| Compound | Case | Functional | Remark | Net Bader charge on the adsorbate [e] | Work function change on adsorption [eV] | Highest harmonic wavenumber of the adsorbate [cm-1] |
|---|---|---|---|---|---|---|
| MoI4 on CH3/Mo(110) at a precoverage of 7.1 CH3/nm² | 1.12 nm² cell | rev-vdW-DF2 | the layer rearranges into a higher form than its reference, and a lower one may exist; an adsorbed state may be short-lived | -0.89 | 1.37 | 259 |
| SiH3N(CH3)2 adsorbed on a silicon-terminated NbSi2(10-12) slab precovered with 6.5 bromine atoms per nm² | 1.53 nm² cell | rev-vdW-DF2 | the surface itself rearranges | 0.03 | -0.13 | 2998 |
| Ir(CH2CHCH2)3 on CH2CHCH2/Ir(211) at a precoverage of 2.2 CH2CHCH2/nm² | 1.82 nm² cell | rev-vdW-DF2 | - | -0.40 | -0.26 | 3121 |
| CH3CH2OH adsorbed on Rh(111) precovered with 2.5 Me-amd per nm² | 1.57 nm² cell, Me-amd: N,N'-dimethylacetamidinate | rev-vdW-DF2 | - | -0.09 | 0.18 | 3265 |
| SiH4/NiSi2(111) (Si termination, CO precoverage 7.8 nm⁻²) | 1.15 nm² cell | rev-vdW-DF2 | the surface itself rearranges; the layer rearranges into a lower form than its reference; an adsorbed state may be short-lived; the layer has a lower arrangement that the search missed; the layer is metastable | 0.02 | -0.10 | 2192 |
| NH2NH adsorbed on Ru(0001) precovered with 5.9 C2H5 per nm² | 1.02 nm² cell | rev-vdW-DF2 | - | -0.30 | -0.15 | 3352 |
| hydrogen adatom on Si-terminated CoSi2(111) bearing 10.8 preadsorbed hydrogen atoms per square nanometre | 1.12 nm² cell | rev-vdW-DF2 | - | -0.62 | 0.09 | 2017 |